First-principles data

We ran PET-OMAD-S (machine-learned potential) on Sc replacing Zr (ScZr) (site 1 of 2) in ordered ZrPtSe3.5Te0.5 [P3m1] (1 in 6) (remark: doubtful: it includes the strain energy of another functional's geometry) and found that its energy of substitution is -0.3 eV.